Simulation summary

crystal, space group, method, E_form [eV atom⁻¹]
NiFe2AsTe2, Pm, r2SCAN, -0.05
MgAl2Se4, R-3m, HSE06+D3, -1.10
BaAl2, Imma, r2SCAN, -0.29
Pb15PdS32, I4, HSE06, -0.31
LiAgIn2Se4, P2/m, r²SCAN+rVV10, -0.73
YWB4, Pbam, r²SCAN+rVV10, -0.65
Cd15SnGe16N32, P1, r²SCANh, -0.08
Mg5Cd24SnSe30, C2, HSEsol, -0.81
Ca5TeS4, R-3m, r2SCAN, -2.32
Ag2SiTe3, Imm2, r²SCAN+rVV10, -0.04
TlCuMg17Cd5S24, P1, r²SCANh, -1.38
CaNiGe, P4/nmm, r2SCAN, -0.56
CsBe6Si9P15, Cm, r²SCAN+rVV10, -0.43
BaBAsO5, P3221, r2SCAN, -2.38
Zr6SiBr12, R-3, r²SCAN+rVV10, -1.44
Fe2Co4Pt9Al, P4/mmm, r2SCAN, -0.33
TiVB2C, R-3m, r2SCAN, -0.87
(NH4)3CsSn4Cl12, I23, r²SCAN+rVV10, -0.98
Mg5Ta4O15, P1, r2SCAN, -3.07
PtAg3, I4/mmm, r2SCAN, -0.01
Mo6ZnP, Pm-3, r2SCAN, -0.14
Lu2O2Se, P-3m1, r²SCAN+rVV10, -3.40
LiCu6O8, Fm-3m, r2SCAN, -0.80
Li5V12O30, P2/m, r2SCAN, -2.55
IrSn2Sb, Cmce, r2SCAN, -0.07
Sr7BeTa32O88, P3, r2SCAN, -3.19
GeNb2Mo4S12, Pnnm, r2SCAN, -0.99
Zr3In, Pmma, r2SCAN, -0.27
Ce2ZrO6, P-3m1, r2SCAN, -3.68
Mn11Pd21, P4/mmm, r2SCAN, -0.44
Mg7MnScGa8Al7O32, P1, r2SCAN, -2.80
HfWC2, R3m, r2SCAN, -0.58